Within DFT-r2SCAN, a RbNaSe(100) slab (space group P4/nmm) (12.0 Å film) is found to have a surface formation energy of 0.4 J m⁻².

Within DFT-HSE06, an InAlSbAs(11-20) slab (space group P3m1) (17.3 Å film) is found to have a mean nearest-neighbour distance of 2.549 Å, a vertical distance between the film's topmost and bottommost nuclei of 15.74 Å and a shortest interatomic distance d_min of 2.404 Å.

Within TPSS, the neutral Al vacancy (next to 8 Al and 4 Mo) in Mo2RuAl5 (space group P4/mmm) (32-atom cell, from the pure elements) (remark: doubtful: it includes the strain energy of another functional's geometry) is found to have an E_f of 1.7 eV.

Within DFT-PBEsol, Sn substituting for Al (site 2 of 4) in Hf3WAl8 (space group R3m) (1 in 32) is found to have a substitutional energy of 1.4 eV.

Within r2SCAN+D3(BJ), Y3IrAl3SnGe (space group P3) is found to have a density of states within about 0.4 eV of the Fermi energy of 0.274 states/eV per atom.

A neutral Ga vacancy (site 1 of 3) in Ca2Pt3CuGa4 (space group P-4m2) (30-atom cell) was studied in DFT-r2SCAN, where its density of states within about 0.4 eV of the Fermi energy equals 0.446 states/eV per atom.

MoPdRh7 (space group Imm2) was studied in MACE-MPA-0 (machine-learned potential), where its bulk elastic modulus equals 252 GPa.

A Ga-for-Al substitution (site 2 of 2) in TiNb2Ru6Al3 (space group C2/m) (1 in 6) was studied in DFT-HSE06, where its density of states within about 0.4 eV of the Fermi energy equals 0.357 states/eV per atom.

Within DFT-r2SCAN, a LiMgCl2Br(010) slab (space group P2_1/m) (11.3 Å film) is found to have a computed band-gap energy of 5.5 eV.

Within DFT-PBEsol, a Cr5Fe3(010) slab (space group Cmmm) (3.9 Å film) is found to have a computed band-gap energy of 0.0 eV.

The (110) surface of KAg3Te2 (space group C2/m) (13.0 Å film) was studied in DFT-PBEsol, where its ionisation energy equals 4.2 eV.

Within DFT-r2SCAN, MnPdO4 (space group P-1) is found to have a lattice parameter a of 4.365 Å, a b of 5.412 Å and a unit-cell parameter c of 5.430 Å.